Simulation summary

According to LDA, NbW2S6 in Cm (remark: doubtful: it includes the strain energy of another functional's geometry) has an E_f of -1.07 eV atom⁻¹.
At the r2SCAN+D3(BJ) level, a sheet of SnCuO2 in P4mm (1 layer) shows an E_f of -0.83 eV atom⁻¹.
At the GGA-PBE level, cadmium metaarsenate in P-31m (remark: doubtful: it includes the strain energy of another functional's geometry) shows an E_f of -1.05 eV atom⁻¹.
At the GGA-PBE level, Bi2ZnS4 in I-42d shows an E_f of -0.42 eV atom⁻¹.
According to MACE-MPA-0+D3(BJ) (machine-learned potential), LiBiSb7InTe14 in Pm has an E_f of -0.22 eV atom⁻¹.
At the PET-OMat-S (machine-learned potential) level, Cd2Sn2AsP3 in C2 shows an E_f of -0.11 eV atom⁻¹.
According to r2SCAN+rVV10, In3GaTeSe3 in Cm (remark: doubtful: it includes the strain energy of another functional's geometry) has an E_f of -0.59 eV atom⁻¹.
At the GGA-PBEsol level, PtInGa in F-43m (remark: doubtful: it includes the strain energy of another functional's geometry) shows an E_f of -0.48 eV atom⁻¹.